Relaxed structures from a DFT study of Mg on In's site at the P core of the 30° Shockley partial in InP (F-43m)

They can include metastable forms and reference structures, such as a clean host or a free molecule. Learned potentials proposed many of the starting structures, and made any amorphous part.

The defect in the dipole's cell (In287MgP288, charge -1), relaxed in r2SCAN:
576
Lattice="22.3452 -20.4671 0.9988 21.172 20.4671 -0.9253 0 0 16.707" pbc="T T T"
P 13.006 9.796 -0.41
In 27.547 7.219 -0.256
P 27.514 9.775 -0.256
In 15.434 10.632 -0.277
In 29.909 10.646 -0.338
P 15.468 13.194 -0.25
P 17.892 6.384 -0.23
P 25.141 6.373 -0.197
In 20.308 7.223 -0.194
P 20.284 9.781 -0.208
In 22.697 10.628 -0.203
P 22.701 13.185 -0.162
In 17.893 14.042 -0.172
In 25.108 14.038 -0.196
In 25.213 3.817 -0.136
P 17.968 16.6 -0.077
P 25.136 16.592 -0.112
In 20.392 17.469 -0.054
In 15.821 0.416 0.025
In 22.933 0.413 0.024
P 18.289 -3.831 0.212
In 27.995 -2.978 0.234
P 13.498 -0.458 0.204
In 13.548 -2.988 0.3
P 30.529 -7.224 0.39
P 32.976 -3.738 0.367
In 11.179 -6.554 0.491
In 32.949 -6.319 0.482
P 11.235 -4.046 0.506
P 8.74 -7.282 0.625
In 6.355 -2.998 0.745
In 35.417 -2.927 0.849
P 6.389 -0.438 0.871
In 4.063 0.471 0.994
P 42.966 -0.439 1.101
In 40.572 0.424 1.169
P 4.41 3.006 1.245
P 35.621 -0.394 1.281
In 6.871 3.823 1.309
P 6.926 6.386 1.42
In 35.926 3.886 1.52
P 35.969 6.436 1.56
In 9.365 7.208 1.614
P 10.023 -0.619 1.655
P 11.866 2.903 1.681
P 33.521 3.127 1.69
In 31.145 7.287 1.704
P 31.13 9.832 1.733
In 11.795 10.675 1.661
In 14.247 3.814 1.825
P 14.243 6.382 1.756
P 28.761 6.386 1.827
In 16.662 7.225 1.847
P 16.654 9.786 1.821
In 26.311 10.627 1.84
P 19.175 2.973 1.95
In 28.824 3.825 1.887
P 21.521 6.374 1.901
In 23.932 7.221 1.892
P 23.903 9.778 1.883
In 19.073 10.631 1.879
P 19.094 13.191 1.92
P 26.307 13.181 1.877
In 21.509 14.045 1.936
P 31.263 -0.452 1.977
P 26.425 2.969 1.956
In 21.585 3.818 1.966
P 21.571 16.603 2.03
In 23.984 17.469 2.002
P 24.173 -0.442 2.109
In 19.326 0.422 2.135
In 26.572 0.415 2.07
P 16.932 -0.424 2.189
Mg 12.241 0.44 2.174
P 19.532 -17.483 2.299
In 21.939 -16.62 2.251
P 22.008 -14.061 2.337
In 24.425 -13.212 2.342
In 21.992 -6.391 2.341
P 21.925 -3.837 2.264
In 17.086 -2.974 2.304
In 24.337 -2.992 2.27
In 33.509 0.66 2.333
In 17.2 -13.193 2.4
P 24.446 -10.652 2.373
P 17.202 -10.64 2.429
In 19.609 -9.792 2.378
In 26.868 -9.807 2.416
P 19.581 -7.237 2.361
P 26.856 -7.247 2.385
P 14.697 -3.842 2.418
P 29.231 -3.836 2.356
In 31.652 -2.95 2.392
In 14.749 -6.39 2.453
In 29.278 -6.394 2.459
In 9.966 -3.063 2.477
P 31.727 -10.68 2.559
In 12.375 -9.815 2.57
P 12.357 -7.269 2.614
P 34.164 -7.215 2.598
In 7.535 -6.431 2.72
In 36.599 -6.398 2.826
P 7.566 -3.885 2.78
In 7.872 0.4 2.784
P 36.66 -3.839 2.919
In 39.108 -3.009 3.018
P 2.978 -0.438 3.103
P 39.372 -0.459 3.238
In 0.591 0.435 3.163
In 36.981 0.374 3.35
P 8.14 2.916 3.376
P 37.099 2.958 3.572
In 10.608 3.722 3.703
P 10.582 6.314 3.727
In 34.774 7.269 3.666
In 32.379 3.986 3.806
P 32.344 6.514 3.796
In 12.998 7.21 3.824
P 13.005 9.788 3.769
In 29.925 10.66 3.833
P 17.882 6.368 3.947
In 27.554 7.236 3.917
P 27.524 9.791 3.919
In 15.43 10.636 3.899
P 15.456 13.2 3.928
P 15.506 2.958 3.95
P 30.034 2.968 3.963
In 17.927 3.805 4.018
In 25.212 3.821 4.036
P 25.149 6.378 3.977
In 20.299 7.217 3.984
P 20.285 9.777 3.968
In 22.699 10.631 3.974
P 22.717 13.192 4.014
In 17.882 14.041 4.01
In 25.128 14.053 3.979
In 30.121 0.388 4.105
P 22.81 2.97 4.061
P 17.947 16.599 4.113
P 25.197 16.614 4.062
In 20.368 17.464 4.127
P 27.73 -0.451 4.196
P 20.577 -0.438 4.206
In 15.608 0.402 4.241
In 22.968 0.417 4.187
P 23.134 -17.474 4.338
In 25.557 -16.614 4.341
In 20.712 -2.989 4.348
In 18.319 -16.629 4.397
P 25.632 -14.055 4.434
In 20.798 -13.209 4.431
P 23.206 -7.243 4.437
P 18.313 -3.84 4.383
P 25.562 -3.846 4.378
In 27.981 -2.993 4.418
P 13.191 -0.451 4.367
P 18.39 -14.066 4.475
In 28.06 -13.212 4.499
P 20.812 -10.649 4.464
P 28.092 -10.647 4.516
In 16 -9.797 4.529
In 23.227 -9.801 4.457
P 15.972 -7.248 4.522
In 18.373 -6.391 4.453
In 25.626 -6.402 4.462
P 32.99 -3.727 4.542
In 13.481 -2.963 4.501
P 13.601 -10.657 4.625
In 30.52 -9.794 4.628
P 30.533 -7.22 4.567
In 11.115 -6.349 4.674
In 32.953 -6.311 4.657
P 11.06 -3.768 4.688
P 8.734 -7.257 4.799
In 6.444 -2.995 4.907
In 35.458 -2.97 5.02
P 6.749 -0.437 4.987
In 4.309 0.426 5.133
In 33.595 0.653 5.13
P 42.885 -0.444 5.292
In 40.496 0.427 5.373
P 4.451 2.982 5.412
P 35.842 -0.471 5.484
In 6.896 3.809 5.454
P 6.935 6.376 5.583
In 35.953 3.894 5.678
P 35.978 6.443 5.743
In 9.367 7.206 5.782
In 11.795 10.674 5.836
P 11.837 2.872 5.913
P 33.565 3.104 5.863
P 14.226 6.355 5.938
In 31.138 7.298 5.902
P 31.127 9.84 5.914
In 14.262 3.784 6.017
In 28.812 3.831 6.029
P 28.755 6.39 6
In 16.651 7.211 6.02
P 16.648 9.775 5.994
In 26.31 10.622 6.016
P 19.181 2.973 6.119
P 26.415 2.97 6.129
In 21.592 3.818 6.139
P 21.523 6.374 6.076
In 23.934 7.219 6.065
P 23.902 9.776 6.059
In 19.069 10.624 6.053
P 19.096 13.184 6.091
P 26.301 13.175 6.06
In 21.511 14.043 6.107
P 31.47 -0.381 6.18
P 21.578 16.602 6.194
In 23.99 17.479 6.158
P 16.965 -0.437 6.279
P 24.146 -0.445 6.3
In 19.354 0.422 6.268
In 26.535 0.416 6.27
In 21.925 -16.617 6.43
P 21.922 -3.839 6.45
P 19.514 -17.481 6.476
P 22.002 -14.058 6.514
In 24.417 -13.201 6.519
P 24.446 -10.642 6.548
P 19.58 -7.237 6.546
In 21.99 -6.393 6.522
P 14.712 -3.868 6.55
P 29.258 -3.813 6.529
In 17.096 -2.986 6.46
In 24.334 -2.995 6.451
In 17.208 -13.189 6.576
P 17.203 -10.636 6.614
In 19.61 -9.792 6.559
In 26.87 -9.798 6.595
P 26.866 -7.236 6.561
In 14.759 -6.415 6.614
In 29.29 -6.377 6.635
In 31.681 -2.905 6.568
In 12.147 0.377 6.555
P 31.728 -10.683 6.734
In 12.375 -9.823 6.705
P 12.359 -7.277 6.701
P 34.161 -7.217 6.775
In 7.531 -6.447 6.907
In 9.938 -3.098 6.916
In 36.595 -6.403 7.016
P 7.534 -3.902 7.001
P 36.648 -3.845 7.127
In 39.087 -2.995 7.207
P 3.012 -0.426 7.187
In 7.699 0.439 7.224
In 0.617 0.435 7.278
P 39.313 -0.442 7.462
In 36.921 0.452 7.606
P 8.095 2.962 7.577
P 9.952 -0.626 7.746
P 37.1 3.007 7.762
In 34.761 7.282 7.843
In 10.571 3.734 7.929
P 10.575 6.319 7.902
P 13.005 9.788 7.944
In 32.364 3.903 7.953
P 32.352 6.457 7.962
In 12.996 7.212 8.004
In 29.909 10.645 8.015
P 15.55 2.972 8.134
P 29.998 3.001 8.128
P 17.891 6.385 8.122
In 27.547 7.219 8.098
P 20.284 9.781 8.145
P 27.514 9.775 8.098
In 15.433 10.628 8.075
P 15.467 13.191 8.104
In 30.176 0.454 8.209
P 22.807 2.967 8.241
In 17.96 3.831 8.192
In 25.213 3.818 8.216
P 25.141 6.373 8.156
In 20.309 7.224 8.159
In 22.697 10.628 8.151
P 22.701 13.185 8.192
In 17.891 14.041 8.181
In 25.108 14.037 8.157
P 25.135 16.592 8.241
P 27.783 -0.433 8.342
P 17.967 16.599 8.277
In 20.392 17.469 8.299
P 20.534 -0.433 8.393
In 15.861 0.436 8.389
In 22.936 0.413 8.376
P 23.141 -17.475 8.502
In 25.566 -16.617 8.498
In 20.699 -2.984 8.526
P 13.526 -0.48 8.524
In 18.331 -16.62 8.583
P 25.633 -14.058 8.599
In 20.801 -13.206 8.611
P 20.819 -10.648 8.642
In 23.232 -9.798 8.636
P 23.215 -7.241 8.613
In 18.361 -6.389 8.632
In 25.633 -6.394 8.637
P 18.294 -3.834 8.564
P 25.576 -3.837 8.552
In 27.995 -2.978 8.587
P 18.394 -14.06 8.655
In 28.064 -13.225 8.665
P 28.092 -10.657 8.69
In 15.986 -9.796 8.709
P 15.956 -7.242 8.709
P 30.528 -7.226 8.744
P 32.975 -3.74 8.721
In 13.555 -3.033 8.659
P 13.574 -10.63 8.803
In 30.518 -9.801 8.802
In 11.181 -6.564 8.842
In 32.949 -6.32 8.835
P 11.23 -4.05 8.854
P 8.739 -7.282 8.977
In 6.354 -3.004 9.094
In 35.417 -2.927 9.202
P 6.403 -0.441 9.223
In 4.069 0.468 9.346
P 42.966 -0.44 9.454
In 40.572 0.423 9.522
P 35.62 -0.395 9.634
P 4.412 3.004 9.599
In 6.868 3.83 9.657
P 6.923 6.389 9.773
In 35.926 3.885 9.873
P 35.969 6.436 9.914
P 9.982 -0.638 9.99
P 33.521 3.127 10.043
In 9.364 7.203 9.966
In 11.795 10.672 10.014
P 11.89 2.92 10.072
P 14.242 6.38 10.113
In 31.146 7.288 10.057
P 31.131 9.833 10.086
In 14.301 3.819 10.193
In 28.824 3.826 10.241
P 28.762 6.387 10.18
In 16.665 7.224 10.201
In 23.933 7.222 10.245
P 16.653 9.784 10.175
P 23.904 9.779 10.236
In 19.073 10.631 10.233
In 26.312 10.628 10.193
P 26.308 13.183 10.231
P 31.263 -0.452 10.331
P 19.18 2.975 10.303
P 26.425 2.97 10.309
In 21.591 3.82 10.319
P 21.522 6.376 10.255
P 19.093 13.19 10.273
In 21.508 14.044 10.29
In 26.574 0.416 10.423
P 21.57 16.602 10.384
In 23.983 17.47 10.356
P 16.948 -0.427 10.543
P 24.175 -0.441 10.461
In 12.249 0.411 10.519
In 19.345 0.425 10.489
In 21.939 -16.62 10.604
P 21.928 -3.837 10.618
In 24.34 -2.992 10.623
P 19.532 -17.484 10.653
P 22.007 -14.062 10.69
In 24.423 -13.211 10.694
P 24.445 -10.651 10.726
In 19.61 -9.794 10.732
P 19.584 -7.239 10.715
P 26.855 -7.247 10.738
In 21.994 -6.392 10.694
P 29.231 -3.835 10.708
In 17.101 -2.98 10.658
In 31.652 -2.949 10.745
In 33.508 0.66 10.685
In 17.201 -13.195 10.753
P 17.203 -10.642 10.784
In 26.866 -9.807 10.769
In 14.753 -6.402 10.81
In 29.277 -6.392 10.811
P 14.708 -3.848 10.777
In 9.97 -3.1 10.839
P 31.727 -10.685 10.912
In 12.376 -9.816 10.924
P 12.357 -7.268 10.969
P 34.163 -7.218 10.951
In 7.537 -6.432 11.074
P 7.564 -3.883 11.134
In 36.598 -6.4 11.18
In 7.832 0.429 11.158
P 36.659 -3.84 11.273
In 39.107 -3.009 11.371
P 2.98 -0.438 11.454
In 0.592 0.434 11.515
P 39.371 -0.46 11.591
In 36.981 0.373 11.704
P 8.139 2.931 11.732
P 37.099 2.958 11.926
In 34.774 7.269 12.02
In 10.602 3.72 12.109
P 10.583 6.31 12.078
P 32.344 6.514 12.15
P 13.005 9.787 12.123
In 32.379 3.986 12.159
In 13 7.21 12.185
In 29.927 10.661 12.187
P 15.522 2.968 12.322
P 30.034 2.968 12.316
P 17.885 6.372 12.302
P 25.15 6.38 12.331
In 20.303 7.22 12.338
In 27.555 7.237 12.27
P 20.286 9.779 12.322
P 27.525 9.793 12.273
In 15.43 10.635 12.254
In 22.7 10.633 12.328
P 15.456 13.2 12.281
In 25.128 14.053 12.334
P 22.813 2.971 12.415
In 17.947 3.812 12.378
In 25.214 3.823 12.389
P 22.717 13.193 12.367
In 17.881 14.041 12.364
P 25.196 16.615 12.416
In 22.975 0.419 12.541
In 30.121 0.388 12.459
P 17.946 16.599 12.466
In 20.367 17.464 12.48
P 20.584 -0.438 12.561
P 27.731 -0.45 12.55
In 15.654 0.42 12.595
P 23.134 -17.474 12.691
In 25.556 -16.613 12.694
P 18.319 -3.842 12.739
P 25.563 -3.845 12.732
In 20.717 -2.989 12.702
P 13.215 -0.425 12.746
In 18.318 -16.63 12.75
P 18.39 -14.067 12.829
P 25.63 -14.055 12.787
In 20.797 -13.21 12.784
P 20.813 -10.65 12.819
In 23.227 -9.801 12.811
P 23.207 -7.243 12.791
In 18.377 -6.394 12.806
In 25.626 -6.401 12.816
In 13.478 -2.974 12.845
In 27.982 -2.992 12.772
In 28.056 -13.209 12.852
P 28.091 -10.645 12.868
In 16.002 -9.799 12.884
P 15.976 -7.25 12.879
P 30.532 -7.217 12.918
P 32.99 -3.727 12.894
P 13.602 -10.656 12.979
In 30.518 -9.791 12.977
In 11.117 -6.351 13.032
In 32.953 -6.311 13.01
P 11.059 -3.763 13.053
P 8.735 -7.254 13.154
In 6.442 -2.995 13.266
In 35.458 -2.969 13.373
P 6.743 -0.435 13.353
In 4.301 0.429 13.491
In 33.595 0.653 13.485
P 42.884 -0.443 13.644
In 40.495 0.427 13.725
P 35.841 -0.471 13.837
P 4.449 2.985 13.765
In 6.892 3.816 13.822
P 6.934 6.382 13.934
In 35.953 3.894 14.032
P 35.978 6.443 14.096
In 9.364 7.217 14.131
P 33.565 3.104 14.216
In 11.795 10.677 14.189
P 11.835 2.883 14.286
P 14.227 6.357 14.296
In 31.139 7.299 14.256
P 16.648 9.776 14.348
P 31.128 9.841 14.268
In 14.265 3.786 14.39
In 28.812 3.831 14.383
P 21.525 6.375 14.43
P 28.756 6.391 14.353
In 16.652 7.212 14.378
In 23.936 7.22 14.419
P 23.903 9.776 14.413
In 19.07 10.625 14.408
In 26.311 10.622 14.371
P 19.096 13.184 14.445
P 26.301 13.175 14.414
P 31.469 -0.381 14.534
P 19.187 2.975 14.48
P 26.416 2.971 14.483
In 21.596 3.819 14.496
In 21.511 14.044 14.461
P 21.577 16.603 14.547
In 23.989 17.479 14.514
P 16.973 -0.437 14.634
In 19.359 0.424 14.622
In 26.536 0.416 14.625
P 24.146 -0.445 14.656
P 19.514 -17.481 14.83
In 21.924 -16.616 14.783
P 21.923 -3.839 14.806
In 17.094 -2.987 14.812
In 24.334 -2.995 14.806
P 22.002 -14.058 14.867
In 17.208 -13.189 14.93
In 24.417 -13.2 14.873
P 24.447 -10.641 14.902
In 19.611 -9.791 14.913
In 26.87 -9.797 14.95
P 19.58 -7.237 14.901
P 26.866 -7.236 14.915
In 21.991 -6.393 14.876
P 14.707 -3.858 14.901
P 29.259 -3.813 14.882
In 31.681 -2.905 14.922
P 17.203 -10.636 14.969
In 14.757 -6.406 14.965
In 29.29 -6.376 14.988
In 12.119 0.4 14.975
P 31.727 -10.675 15.082
In 12.375 -9.821 15.06
P 12.36 -7.275 15.058
P 34.161 -7.214 15.127
In 7.53 -6.446 15.264
In 9.931 -3.088 15.289
In 36.596 -6.401 15.37
P 7.532 -3.903 15.357
P 36.648 -3.843 15.48
P 3.005 -0.425 15.542
In 39.088 -2.994 15.561
In 0.612 0.436 15.631
In 7.694 0.448 15.59
P 39.313 -0.442 15.815
P 8.102 2.973 15.931
In 36.921 0.453 15.959
P 9.931 -0.627 16.119
P 37.1 3.008 16.116
P 10.569 6.347 16.245
In 34.761 7.282 16.196
In 10.579 3.767 16.313
In 32.364 3.904 16.307
P 32.352 6.457 16.316
In 12.994 7.22 16.361
P 15.547 2.966 16.495
P 29.998 3.002 16.482
In 17.95 3.828 16.549
In 30.176 0.454 16.563
P 22.808 2.967 16.597
P 20.53 -0.432 16.75
P 27.783 -0.434 16.696
P 23.14 -17.474 16.855
In 18.331 -16.619 16.937
In 25.565 -16.615 16.853
P 25.575 -3.837 16.906
In 20.694 -2.983 16.879
P 18.394 -14.059 17.009
P 25.634 -14.056 16.952
In 20.801 -13.206 16.965
In 28.066 -13.224 17.022
P 28.093 -10.656 17.044
P 20.819 -10.647 16.996
In 23.232 -9.797 16.99
P 23.215 -7.24 16.967
In 18.359 -6.385 16.986
In 25.633 -6.394 16.991
In 15.984 -9.791 17.062
P 15.953 -7.237 17.061
P 13.574 -10.63 17.157
In 30.519 -9.799 17.155
